With PBE+D3(BJ), we obtain for a sheet of β-GaS [P63/mmc] (2 layers) a cleavage energy E_cl of 0.30 J m⁻².
With PBE+D3(BJ), we obtain for a two-dimensional structure of LiO₄I [I4₁/a, No. 88] (1 layer) a cleavage energy E_cl of 0.38 J m⁻².
Calculations on a sheet of SbGaSe2Te [R3m] (1 layer) with optB88-vdW (remark: doubtful: it includes the strain energy of another functional's geometry) yield a cleavage energy E_cl of 0.38 J m⁻².
Calculations on a two-dimensional structure of InSbSeTe₂ [R3m, No. 160] (2 layers) with MACE-MPA-0+D3(BJ) (machine-learned potential) yield a cleavage energy E_cl of 0.47 J m⁻².
Calculations on a two-dimensional structure of WMoS₄ [Pm, No. 6] (2 layers) with PET-OMAD-S+D3(BJ) (machine-learned potential) yield a cleavage energy E_cl of 0.93 J m⁻².
Calculations on a two-dimensional structure of VTeSe [P3m1, No. 156] (2 layers) with PBE+D3(BJ) yield a cleavage energy E_cl of 0.65 J m⁻².
Calculations on a two-dimensional structure of MoSeTe [P6₃mc, No. 186] (1 layer) with PBE+D3(BJ) yield a cleavage energy E_cl of 0.61 J m⁻².
Calculations on a two-dimensional structure of SbBr₃ [C2/m, No. 12] (4 layers) with optB88-vdW yield a cleavage energy E_cl of 0.30 J m⁻².
With PET-MAD-S 1.6+D3(BJ) (machine-learned potential), we obtain for a two-dimensional structure of PtS₂ [P3̄m1, No. 164] (3 layers) a cleavage energy E_cl of 0.50 J m⁻².
Calculations on a sheet of Janus SnSSe [P3m1] (2 layers) with PBE+D3(BJ) yield a cleavage energy E_cl of 0.36 J m⁻².
With rev-vdW-DF2, we obtain for a two-dimensional structure of CrPS₄ [C2/m, No. 12] (1 layer) a cleavage energy E_cl of 0.30 J m⁻².
With PBE+D3(BJ), we obtain for a two-dimensional structure of ScSbSeTe₂ [R3m, No. 160] (2 layers) a cleavage energy E_cl of 0.76 J m⁻².
Calculations on a two-dimensional structure of 1T-SnSe₂ [P3̄m1, No. 164] (1 layer) with PBE+D3(BJ) yield a cleavage energy E_cl of 0.36 J m⁻².
Calculations on a two-dimensional structure of MoReSe₄ [Cm, No. 8] (1 layer) with PBE+D3(BJ) yield a cleavage energy E_cl of 0.59 J m⁻².
With PBE+D3(BJ), we obtain for a two-dimensional structure of Sn₃GeS₄Se₄ [P3m1, No. 156] (1 layer) a cleavage energy E_cl of 0.35 J m⁻².
With PBE+D3(BJ), we obtain for a sheet of Bi2Te3-type In2Te3 [R-3m] (2 layers) a cleavage energy E_cl of 0.52 J m⁻².
With PBE+D3(BJ), we obtain for a two-dimensional structure of SnSiS₂Se₂ [Pm, No. 6] (1 layer) a cleavage energy E_cl of 0.35 J m⁻².
With PBE+D3(BJ), we obtain for a sheet of NbSnS2Se2 [P2/m] (1 layer) a cleavage energy E_cl of 0.44 J m⁻².
With rVV10, we obtain for a sheet of SnMgTiTe4 [R3m] (1 layer) a cleavage energy E_cl of 0.47 J m⁻².
With DFT (LDA), we obtain for a two-dimensional structure of TaAsCl [R3m, No. 160] (1 layer) a cleavage energy E_cl of 0.23 J m⁻².
Calculations on a two-dimensional structure of HfSn₂S₅Se [Cm, No. 8] (2 layers) with PBE+D3(BJ) yield a cleavage energy E_cl of 0.34 J m⁻².
Calculations on a two-dimensional structure of ZrSnSe₄ [P2/m, No. 10] (2 layers) with PBE+D3(BJ) yield a cleavage energy E_cl of 0.42 J m⁻².
Calculations on a two-dimensional structure of CoCl₂ [P3̄m1, No. 164] (2 layers) with rev-vdW-DF2 yield a cleavage energy E_cl of 0.25 J m⁻².
With PET-OMat-S+D3(BJ) (machine-learned potential), we obtain for a two-dimensional structure of CdI2-type MgBr₂ (1 layer) a cleavage energy E_cl of 0.20 J m⁻².
With PBE+D3(BJ), we obtain for a two-dimensional structure of In₂Ga₂SSe₃ [Cm, No. 8] (2 layers) a cleavage energy E_cl of 0.31 J m⁻².
Calculations on a sheet of rhombohedral graphite (C) [R-3m] (4 layers) with rev-vdW-DF2 yield a cleavage energy E_cl of 0.39 J m⁻².
With PBE+D3(BJ), we obtain for a two-dimensional structure of TiSn₂S₆ [C2/m, No. 12] (1 layer) a cleavage energy E_cl of 0.36 J m⁻².
Calculations on a two-dimensional structure of 1T-HfSe₂ [P3̄m1, No. 164] (1 layer) with PET-OMat-S+D3(BJ) (machine-learned potential) yield a cleavage energy E_cl of 0.42 J m⁻².
Calculations on a two-dimensional structure of VSnSe₄ [C2/m, No. 12] (1 layer) with PBE+D3(BJ) yield a cleavage energy E_cl of 0.46 J m⁻².
Calculations on a two-dimensional structure of TiSnS₂Se₂ [Pm, No. 6] (4 layers) with PBE+D3(BJ) (remark: doubtful) yield a cleavage energy E_cl of 0.37 J m⁻².
Calculations on a two-dimensional structure of CdI2-type PtSe₂ (4 layers) with PBE+D3(BJ) yield a cleavage energy E_cl of 0.72 J m⁻².
With DFT (LDA), we obtain for a two-dimensional structure of CdI2-type FeI₂ (4 layers) a cleavage energy E_cl of 0.22 J m⁻².